DFT results

r2SCAN molecular dynamics predicts that the recoil ejection of WH from the surface of initially adsorbate-free W(110) slab with H added at an areal density of 28.3 nm⁻² (kick along the outward normal to the group WH as a whole, which has 10 W-W and 4 W-H bonds to the surface and whose W lies 1.73 Å below the highest atom, 0.85 nm² cell at 0 K, one trajectory after a recoil of 11.28 eV, the departing fragment being the kicked atoms with any ligands that hung on them, less any that have broken away) has a Δz(t = 178.2 fs) of the outgoing fragment of 3.50 angstrom, a Δz(t = 249.14 fs) of the outgoing fragment of 4.00 angstrom, a Δz(t = 332.56 fs) of the outgoing fragment of 4.51 angstrom and a Δz(t = 420.19 fs) of the outgoing fragment of 5.01 angstrom. r2SCAN molecular dynamics gives the recoil ejection of Br from the surface of initially adsorbate-free Al(111) slab with Br added at an areal density of 4.8 nm⁻² (kick along the outward normal to the Br atom, which has 1 Br-Al bond to the surface and is outermost, 0.83 nm² cell at 0 K, one trajectory after a recoil of 3.912 eV, the departing fragment being the kicked atoms with any ligands that hung on them, less any that have broken away) a Δz(t = 194 fs) of the outgoing fragment of 3.53 angstrom and a Δz(t = 271.92 fs) of the outgoing fragment of 4.02 angstrom. r2SCAN molecular dynamics gives the recoil ejection of HfBr from the surface of hydroxylated monoclinic HfO2(001), with 7.6 bridging OH per nm², then modified (OH replaced by Br: 5.7 per nm²) (single trajectory, E_recoil = 15.82 eV, HfBr with its bridging ligands kicked collectively along the outward normal, 4 Hf–O + 1 Hf–Br + 1 Br–Hf bonds to the surface, Hf depth 2.67 Å below the top atom, cell area 1.06 nm², 0 K, leaving fragment = kicked atoms + ligands still attached − any lost) (remark: may be off, as the trajectory didn't conserve energy well) a Δz(t = 16.3 fs) of the outgoing fragment of 0.55 angstrom, a Δz(t = 31.3 fs) of the outgoing fragment of 1.00 angstrom, a Δz(t = 50.8 fs) of the outgoing fragment of 1.52 angstrom, a Δz(t = 71.8 fs) of the outgoing fragment of 2.00 angstrom, a Δz(t = 98.8 fs) of the outgoing fragment of 2.52 angstrom and a Δz(t = 128.8 fs) of the outgoing fragment of 3.00 angstrom. r2SCAN molecular dynamics predicts that the recoil ejection of ZrF from the surface of monoclinic ZrO2(001) after fluorination, with 7.5 bridging F per nm² (single trajectory, E_recoil = 12.28 eV, ZrF with its bridging ligands kicked collectively along the outward normal, 4 Zr–O + 1 Zr–F + 1 F–Zr bonds to the surface, Zr depth 1.14 Å below the top atom, cell area 1.07 nm², 0 K, leaving fragment = kicked atoms + ligands still attached − any lost) (remark: may be off, as the trajectory didn't conserve energy well) has a Δz(t = 149.72 fs) of the outgoing fragment of 3.50 angstrom and a Δz(t = 212.71 fs) of the outgoing fragment of 4.02 angstrom.